DFT results

According to PET-MAD-S 1.6 (machine-learned potential), Hg1 Li2 S2 Sn1 Te2 in No. 5 has a Hill-averaged shear modulus GH of 13.33 GPa, a Hill-averaged Young's modulus of 34.95 GPa, a Voigt-Reuss-Hill Poisson ratio ν_VRH of 0.310, a vL (polycrystal) of 3.148 km/s, a shear sound speed (polycrystalline) of 1.651 km/s and a Debye temperature ΘD from the average sound velocity of 181.7 K.

At the r2SCAN meta-GGA level, Sb3 Te4 in No. 176 shows a V/N of 35 A^3/atom.

According to r2SCAN meta-GGA, In1 N2 Sc1 Ti6 in No. 123 (remark: doubtful: two programs disagree under PBEsol) has a k (589 nm) of 2.608.

At the r2SCAN meta-GGA level, cubic CaSiO3 perovskite in No. 221 (-2.25% isotropic strain within the (001) plane) shows a calculated direct band gap of 6.255 eV.

At the AK13 level, Hg2 Mg1 Te5 Zn2 in No. 21 shows a CBM effective mass of 0.15 m_0.

According to HISS, C1 Sc2 in No. 164 has a calculated band gap of 0.0 eV.

At the r2SCAN meta-GGA level, Pb1 Pd2 Sc2 in No. 127 shows a calculated band gap of 0.0 eV.

According to r2SCAN meta-GGA, Co4 Ge1 Hf1 Zn2 in No. 123 has an elastic constant C33 of 239.4 GPa, an elastic constant C44 of 111.2 GPa, a Voigt-Reuss-Hill Poisson ratio ν_VRH of 0.306, a vL (polycrystal) of 5.422 km/s, a shear sound speed (polycrystalline) of 2.864 km/s and a Debye temperature ΘD from the average sound velocity of 413.4 K.